CoNi3Cu2Sn2 [Fmmm] by r2SCAN+SOC -> volume 12.9 A^3/atom
As3 La3 Lu1 Sb3 Y2 [Cm] by optB88-vdW -> near-Fermi-level density of states (DOS, window half-width ≈ 0.4 eV) 0.171 states/eV per atom